Task: estimate the r²SCAN result for tetragonal Ag₂Al₃ (#139) (on the lattice of Ru2Al3).
Answer: average DOS within approximately ±0.2 eV of the Fermi level 0.379 states/eV per atom, ħω_p (directional average) 8.286 eV, unscreened plasma energy in the basal plane 8.869 eV, free-carrier plasma energy in the c direction 6.973 eV, ⟨ρλ⟩ (orientational average) 7.381 10⁻¹⁶ Ω m² and basal-plane ρλ 6.761 10⁻¹⁶ Ω m²

Q: What does r²SCAN+D3(BJ)-ATM give for Na2ZrCl6 (I4/m)?
A: The one-third of the trace of the high-frequency dielectric tensor is 2.870, the orientationally averaged refractive index in the long-wavelength limit is 1.694 and the signed birefringence (n_ε − n_ω) is 0.018.

Task: estimate the PBEsol result for hexagonal MgZnY (#189).
Answer: average DOS within approximately ±0.2 eV of the Fermi level 1.006 states/eV per atom

Q: What does r²SCAN+D3(BJ) give for tetragonal LuSb₂O₄Cl (#123) (+2.4% biaxial strain in the (100) plane)?
A: The strain energy per atom is 6.933 meV/atom and the average in-plane normal stress (+ tensile, − compressive) is 2.981 GPa.

In the lab, unstrained SrIn2O4 (tunnel structure, Pnma) shows a band gap of 3.6 eV.
Q: What does PBE0 give for orthorhombic SrIn₂O₄ (#62) (+1.6% biaxial strain in the (001) plane)?
A: The calculated direct gap E_g,dir is 4.098 eV.

Q: What does LDA (VWN) give for orthorhombic Hf₂ZrAlC₄ (#47)?
A: The calculated bandgap energy is 0.0 eV.

Task: estimate the PBEsol result for trigonal BaSi₂.
Answer: average DOS within approximately ±0.2 eV of the Fermi level 0.380 states/eV per atom and average Fermi velocity 5.870 10⁵ m/s

Q: What does DD-r²SCANH give for monoclinic CsRb₂Ir₃Se₆ (#8) (on the lattice of CsRb2Ir3S6)?
A: The calculated bandgap energy is 2.1 eV.